Calculations on Si substituting for Sb (site 1 of 3) in Sr2Ni3AuSb4 (space group C222) (1 in 12) with PBEsol yield a substitution energy of 0.1 eV. With r2SCAN, we obtain for Hf substituting for Ti in Ti3Ni2Au3 (space group P-62m) (1 in 9) a substitution energy of -0.3 eV. With MS0, we obtain for S substituting for P (next to 6 Ru and 3 Ti) in TiRuP (space group P31m) (1 in 9) (remark: doubtful: it includes the strain energy of another functional's geometry) a substitution energy of 1.3 eV. With r2SCAN+SOC, we obtain for the point defect Se_P (next to 3 Pd) in La₂P₂PdPt (space group P-6m2, #187) (substituted fraction x = 1/8) (remark: doubtful: it includes the strain energy of another functional's geometry) a substitution energy of -0.1 eV. With PET-MAD-S 1.6 (machine-learned potential), we obtain for the point defect Pb_Sb in L21 MgNi₂Sb (substituted fraction x = 1/8) a substitution energy of 0.8 eV. With HSE06, we obtain for the point defect C_O (next to 2 Mg and 2 Ti) in karrooite (magnesium dititanate) (space group Cmcm, #63) (substituted fraction x = 1/30) a substitution energy of 9.1 eV. With AM05, we obtain for the point defect Mg_Bi (site 1 of 2) in Bi₂GeMnS₆ (space group R3, #146) (substituted fraction x = 1/6) (remark: not the ground state; doubtful: it includes the strain energy of another functional's geometry) a substitution energy of -1.3 eV. With HSE06, we obtain for the point defect Sb_Ge (site 2 of 4) in Ge₃Nb₃Sc₂ (space group Amm2, #38) (substituted fraction x = 1/12) a substitution energy of 0.5 eV. With HSE06, we obtain for the point defect N_P (site 3 of 3) in AlAs₅Ga₇P₃ (space group Cm, #8) (substituted fraction x = 1/6) (remark: doubtful: it includes the strain energy of another functional's geometry) a substitution energy of 1.2 eV. Calculations on the point defect Ni_Pt in Al₃AuPt₂Zr₃ (space group P31m, #157) (substituted fraction x = 1/6) with r2SCAN+rVV10 yield a substitution energy of 1.5 eV. Calculations on the point defect Zr_Ti (5-fold site) in GeTi₂ (space group P4/nmm, #129) (substituted fraction x = 1/16) with AM05 (remark: doubtful: it includes the strain energy of another functional's geometry) yield a substitution energy of -0.3 eV. Calculations on the point defect N_S (site 1 of 2) in 4Hb-tantalum(IV) sulfide (space group P6₃/mmc, #194) (substituted fraction x = 1/24) with LDA (remark: doubtful: it includes the strain energy of another functional's geometry) yield a substitution energy of 0.2 eV.